Simulation summary

When a bromine atom occupying a selenium lattice site (Br_{Se}) (next to 2 Ti and 1 Zr) in a sheet of ordered Hf₀.₂₅Zr₀.₂₅Ti₀.₅Se₂ (substituted fraction x = 1/32) is calculated with DFT (r2SCAN), the substitutional energy is -0.59 eV.